- trigonal indium telluride (In2Te) in P-3m1, no. 164: r²SCAN+rVV10 shear modulus of elasticity 7 GPa, modulus of elasticity 20 GPa
- orthorhombic titanium tin oxide (Ti2SnO6) in Pbcn, no. 60: r²SCAN+U+rVV10 shear modulus of elasticity 100 GPa, modulus of elasticity 260 GPa
- tetragonal intermetallic MoNi9Ga2 in P4/mmm, no. 123: r²SCAN shear modulus of elasticity 98 GPa, modulus of elasticity 255 GPa
- monoclinic Mo1 O10 Sc2 Te2 in P21/c, no. 14: r²SCAN shear modulus of elasticity 29 GPa, modulus of elasticity 72 GPa
- triclinic H1 O3 Rb1 Se1 in P-1, no. 2: r²SCAN shear modulus of elasticity 13 GPa, modulus of elasticity 32 GPa
- tetragonal cesium chromium fluoride (Cs2CrF6) in I4/mmm, no. 139: r²SCAN shear modulus of elasticity 7 GPa, modulus of elasticity 19 GPa
- tetragonal sodium zinc gallium telluride (NaZn2GaTe4) in I-42m, no. 121: r²SCAN+rVV10 shear modulus of elasticity 13 GPa, modulus of elasticity 34 GPa
- hexagonal intermetallic CeNi5 in P6/mmm, no. 191: r²SCAN shear modulus of elasticity 71 GPa, modulus of elasticity 187 GPa